Simulation summary

| compound | symmetry | system | theory | remark | result | measured |
|---|---|---|---|---|---|---|
| Ga$_{4}$Ca$_{2}$Ba | Immm, No. 71 | - | r²SCAN | - | mean density of states in a window of roughly ±0.2 eV centred on E$_{F}$ 0.650 states/eV per atom | - |
| NbSSe | P3m1, No. 156 | - | HSE06+D3(BJ) | - | mean density of states in a window of roughly ±0.2 eV centred on E$_{F}$ 0.571 states/eV per atom | - |
| Mo$_{8}$Ti | I4/mmm, No. 139 | - | r²SCAN | - | mean density of states in a window of roughly ±0.2 eV centred on E$_{F}$ 0.493 states/eV per atom; Hill-averaged shear modulus G$_{H}$ 113.8 GPa; isotropic Young's modulus in the Voigt–Reuss–Hill (VRH) scheme 296.8 GPa; elastic stiffness coefficient c$_{11}$ 449.9 GPa; elastic stiffness coefficient c$_{12}$ 152.8 GPa; elastic stiffness coefficient c$_{13}$ 148.9 GPa | - |
| WTa5Ag2 | P-4m2 | - | LDA | - | mean density of states in a window of roughly ±0.2 eV centred on E$_{F}$ 1.412 states/eV per atom | - |
| Ti$_{3}$Sc$_{2}$N$_{4}$ | P$\bar{3}$m1, No. 164 | - | SCAN | - | mean density of states in a window of roughly ±0.2 eV centred on E$_{F}$ 0.417 states/eV per atom | - |
| CoPt3 | Pm-3m | +1% uniaxial strain along [001] | HSE06 | - | mean density of states in a window of roughly ±0.2 eV centred on E$_{F}$ 0.447 states/eV per atom; spin polarization P close to the Fermi level 11.45 %; max. atomic spin moment m$_{s}$ 2.425 μB | unstrained CoPt3 (L1_2 ordered, Pm-3m): ordered moment = 1.64 μB (for Co, bulk, chemically ordered, polarized neutron scattering) |
| Rh$_{5}$Zr | Cmmm, No. 65 | - | LAK | - | mean density of states in a window of roughly ±0.2 eV centred on E$_{F}$ 1.031 states/eV per atom | - |
| NiMg$_{2}$ | Fm$\bar{3}$m, No. 225 | - | LDA | - | mean density of states in a window of roughly ±0.2 eV centred on E$_{F}$ 0.386 states/eV per atom; average Fermi velocity 7.702 10⁵ m/s | - |
| Ag$_{3}$Nb$_{5}$ | Cmm2, No. 35 | on the lattice of W5Ag3 | r2SCAN+SOC | - | mean density of states in a window of roughly ±0.2 eV centred on E$_{F}$ 0.739 states/eV per atom | - |
| phi-In$_{2}$Ag | - | -1.5% uniaxial strain along [001] | HSE06 | - | mean density of states in a window of roughly ±0.2 eV centred on E$_{F}$ 0.312 states/eV per atom | - |
| ZnPt$_{5}$ | P4/mmm, No. 123 | - | vdW-DF-cx | - | mean density of states in a window of roughly ±0.2 eV centred on E$_{F}$ 1.259 states/eV per atom; Hill-averaged shear modulus G$_{H}$ 61.39 GPa; isotropic Young's modulus in the Voigt–Reuss–Hill (VRH) scheme 170.0 GPa; elastic stiffness coefficient c$_{11}$ 380.5 GPa; elastic stiffness coefficient c$_{12}$ 147.2 GPa; elastic stiffness coefficient c$_{13}$ 212.2 GPa | - |
| Cu5Ge | R32 | -0.75% uniaxial strain along [11-20] | r²SCAN | - | mean density of states in a window of roughly ±0.2 eV centred on E$_{F}$ 0.270 states/eV per atom; strain energy 0.239 meV/atom; axial stress under uniaxial loading (tensile positive) -0.874 GPa | - |
| InCuPtHf | F$\bar{4}$3m, No. 216 | - | LDA | - | mean density of states in a window of roughly ±0.2 eV centred on E$_{F}$ 0.350 states/eV per atom; average Fermi velocity 4.760 10⁵ m/s | - |
| tetragonal CrB | I41/amd | - | LDA | - | mean density of states in a window of roughly ±0.2 eV centred on E$_{F}$ 0.536 states/eV per atom | - |
| PdMn$_{7}$N$_{2}$ | P4/mmm, No. 123 | - | r²SCAN | not the ground state; doubtful: the cells may be in different spin or electronic states, so their differences needn't come from the stated change | mean density of states in a window of roughly ±0.2 eV centred on E$_{F}$ 0.695 states/eV per atom; spin polarization P close to the Fermi level 30.11 %; max. atomic spin moment m$_{s}$ 3.171 μB | - |
| PtSrGe$_{3}$ | I4mm, No. 107 | -4.5% biaxial strain in the (001) plane | rev-vdW-DF2 | - | mean density of states in a window of roughly ±0.2 eV centred on E$_{F}$ 0.275 states/eV per atom; strain energy 30.56 meV/atom; mean in-plane stress σ$_{∥}$ (positive = tensile) -5.407 GPa | - |
| 1T-TiTe2 | P-3m1 | - | r2SCAN+D3(BJ) | - | mean density of states in a window of roughly ±0.2 eV centred on E$_{F}$ 0.421 states/eV per atom; average Fermi velocity 4.041 10⁵ m/s; Hill-averaged shear modulus G$_{H}$ 22.48 GPa; isotropic Young's modulus in the Voigt–Reuss–Hill (VRH) scheme 54.97 GPa; elastic stiffness coefficient c$_{11}$ 85.17 GPa; elastic stiffness coefficient c$_{12}$ 19.99 GPa | - |
| ZrSc$_{4}$N$_{5}$ | I4/m, No. 87 | -1% biaxial strain in the (100) plane | r²SCAN | - | mean density of states in a window of roughly ±0.2 eV centred on E$_{F}$ 0.140 states/eV per atom; strain energy 3.776 meV/atom; mean in-plane stress σ$_{∥}$ (positive = tensile) -5.371 GPa | - |
| Sn$_{2}$GeSiP$_{4}$ | I$\bar{4}$, No. 82 | - | LDA | - | mean density of states in a window of roughly ±0.2 eV centred on E$_{F}$ 0.167 states/eV per atom | - |
| MoReS4 | - | sheet, +3% biaxial strain in its plane | PBEsol | - | mean density of states in a window of roughly ±0.2 eV centred on E$_{F}$ 0.581 states/eV per atom; strain energy 15.33 meV/atom; mean in-plane 2D stress (positive = tensile) 2.516 N/m | - |
| IrTa | Pm$\bar{3}$m, No. 221 | - | OFR2 | - | mean density of states in a window of roughly ±0.2 eV centred on E$_{F}$ 1.270 states/eV per atom; average Fermi velocity 4.887 10⁵ m/s | - |
| PbGe$_{3}$ | R3m, No. 160 | on the lattice of SnGe3 | PBEsol | - | mean density of states in a window of roughly ±0.2 eV centred on E$_{F}$ 0.122 states/eV per atom | - |
| Co$_{3}$Ir$_{3}$Mo$_{2}$ | Pm, No. 6 | +1.5% uniaxial strain along [100] | BEEF-vdW | - | mean density of states in a window of roughly ±0.2 eV centred on E$_{F}$ 0.777 states/eV per atom; spin polarization P close to the Fermi level 12.22 %; max. atomic spin moment m$_{s}$ 0.969 μB | - |
| Al$_{2}$Co | I4/mmm, No. 139 | - | HISS | - | mean density of states in a window of roughly ±0.2 eV centred on E$_{F}$ 0.276 states/eV per atom; average Fermi velocity 5.427 10⁵ m/s | - |